Simulation summary

α-cristobalite SiO2(101) with 4.9 Si-H per nm² and adsorbed HF (molecular adsorption, coverage 0.61 nm⁻²) was studied in rev-vdW-DF2//r²SCAN+rVV10 (remark: not checked against measurements), where its electronic adsorption energy ΔE_ads, exothermic negative equals -0.28 eV.